DFT results

Q: What does DFT (PBEsol) give for a Cd dopant on an In site ($\mathrm{Cd_{In}}$) in FePd$_{6}$In in P4/mmm (1 in 4)?
A: The lattice parameter a is 3.904 Å, the c is 7.757 Å, the average distance from the dopant site to its 12 nearest neighbors is 2.805 Å and the relative variation of the volume per atom is -0.176 %.

Q: What does HISS give for an atomically thin sheet of Sn$_{3}$S$_{5}$Se in P31m (2 layers) (remark: doubtful)?
A: The VBM depth below vacuum is 7.38 eV.